RuV2Ti (space group F-43m, cubic) (at 3 GPa) was studied in DFT-HSE06 (remark: without LO-TO splitting), where its highest Γ-point phonon frequency equals 297 cm-1.